Calculated properties

Calculations on an ordered monolayer of the thiol C10H5F17S (R-SH → RS* + ½ H2, R = 1H,1H,2H,2H-perfluorodecyl) on bare Ir(111) (3.14 molecules per nm², 2 per cell) with optB88-vdW on rev-vdW-DF2 geometries (remark: not checked against measurements; a thicker slab probably binds a little more strongly) yield a per-molecule reaction energy ΔE_r (from the uncoated surface and gaseous reactant, ΔE_r < 0 favorable) of -2.77 eV. Calculations on an ordered monolayer of the carboxylic acid C12H24O2 (R-COOH → RCOO* + ½ H2, R = undecyl) on (111) face of bare nickel (5.5 molecules per nm², 2 per cell) with BEEF-vdW on rev-vdW-DF2 geometries (remark: not checked against measurements) yield a per-molecule reaction energy ΔE_r (from the uncoated surface and gaseous reactant, ΔE_r < 0 favorable) of -1.12 eV and a work function of the bare surface of 5.28 eV. Calculations on an ordered monolayer of the carboxylic acid C19H38O2 (R-COOH → RCOO* + H*, R = octadecyl, H* on a surface anion) on uncovered (110) surface of SnO2 with the rutile structure (3.11 molecules per nm², 2 per cell) with r²SCAN+rVV10 on rev-vdW-DF2 geometries (remark: not checked against measurements; sensitive to the slab's thickness) yield a per-molecule reaction energy ΔE_r (from the uncoated surface and gaseous reactant, ΔE_r < 0 favorable) of -4.10 eV.